First-principles data

[DFT (PBE)] orthorhombic CaRhBe (Pnma): crystal density = 4.85 g/cm3, energy relative to the most stable decomposition products = 117 meV per atom, energy of cohesion = 4.11 eV per atom, density of states at the Fermi level = 0.44 per eV per atom
[r2SCAN meta-GGA] KC4N3 (P-6m2): crystal density = 2.23 g/cm3, energy relative to the most stable decomposition products = 221 meV per atom, energy of cohesion = 5.68 eV per atom
[DFT (PBE)] orthorhombic LaPd2Ga (Cmcm): crystal density = 8.66 g/cm3, energy relative to the most stable decomposition products = 44 meV per atom, energy of cohesion = 4.39 eV per atom, density of states at the Fermi level = 0.51 per eV per atom
[r2SCAN+rVV10] cubic KTaBr6 (F-43m): crystal density = 4.20 g/cm3, energy of cohesion = 3.55 eV per atom
[r2SCAN meta-GGA] tetragonal RbCrSe (P4/nmm): crystal density = 4.45 g/cm3, energy relative to the most stable decomposition products = 183 meV per atom, energy of cohesion = 2.98 eV per atom
[r2SCAN meta-GGA] orthorhombic Lu3GaO6 (Cmc21): crystal density = 9.17 g/cm3, energy relative to the most stable decomposition products = 15 meV per atom, energy of cohesion = 6.70 eV per atom
[r2SCAN meta-GGA] LaTa2O6 (Cmmm): crystal density = 7.96 g/cm3, energy relative to the most stable decomposition products = 38 meV per atom, energy of cohesion = 7.39 eV per atom, density of states at the Fermi level = 0.29 per eV per atom
[r2SCAN+rVV10] rhombohedral K4CdAs2 (R-3m): crystal density = 2.64 g/cm3, energy of cohesion = 2.12 eV per atom
[r2SCAN+rVV10] monoclinic KSiB3 (Cm): crystal density = 2.61 g/cm3, energy relative to the most stable decomposition products = 94 meV per atom, energy of cohesion = 4.95 eV per atom
[r2SCAN+D4] monoclinic tetraarsenic tetrasulfide (C2/c): crystal density = 3.50 g/cm3, energy relative to the most stable decomposition products = -7 meV per atom; vs experiment: As4S4 (realgar, P21/c): density = 3.56 g/cm³
[r2SCAN meta-GGA] tetragonal cobalt antimonate (P42/mnm): crystal density = 6.53 g/cm3, energy relative to the most stable decomposition products = -66 meV per atom, energy of cohesion = 4.50 eV per atom, density of states at the Fermi level = 0.01 per eV per atom
[r2SCAN+rVV10] orthorhombic BaBi2O4Cl (Cmmm): crystal density = 7.28 g/cm3, energy relative to the most stable decomposition products = 214 meV per atom, energy of cohesion = 4.17 eV per atom, density of states at the Fermi level = 0.20 per eV per atom